{"compound": "Ga-Zn-O in the amorphous phase (Ga:Zn at. ratio 1:5)", "system": "O atom (bonded to 4 Zn; 3.82 Å from the defect) at interstitial H (charge +1; as a hydroxyl; nearest metals Zn at 2.3 Å, Zn at 2.5 Å, Zn at 2.5 Å, Zn at 2.6 Å and Zn at 2.7 Å)", "method": "LAK on r2SCAN geometries", "remark": "such values missed their lab check; a learned potential made the glass; the sign means little, as η is near 1", "quadrupole coupling C_Q of ¹⁷O [MHz]": 1.81}
{"compound": "In-Ga-Zn oxide (amorphous, 2:1:1 metal atomic ratio)", "system": "O atom (bonded to 2 In and 2 Zn; 3.66 Å from the defect) at two interstitial H from a split H2 (charge 0; as one H on metal and a hydroxyl; the metals nearest to either H are In at 1.7 Å, Zn at 2.5 Å, Ga at 2.6 Å, In at 2.6 Å and Ga at 3.0 Å)", "method": "HSE06 on r2SCAN geometries", "remark": "such values missed their lab check; a learned potential made the glass; the structure isn't a minimum in HSE06", "quadrupole coupling C_Q of ¹⁷O [MHz]": -5.10}